Simulation summary

Formula	Case	Theory	Remark	max. bond angle F-Si-F [deg]
gaseous Si(iBu)F3⁻	doublet, anion of: trifluoro(isobutyl)silane	ωB97X-D3(BJ)	the ion is at best metastable	164